DFT results

When S on Si's site next to Sn on Si's site in diamond cubic Si (Fd-3m) (charge +2, atom: Sn with 3 Si at 2.53 Å and 1 S at 2.69 Å, part of the defect) is calculated with r²SCAN ΔSCF (remark: such values missed their lab check, which had only other elements; one k-point can split like atoms by about 0.3 eV), the initial-state part of the Sn 3d shift (relative to Sn on Si's site at charge 0) is 1.34 eV.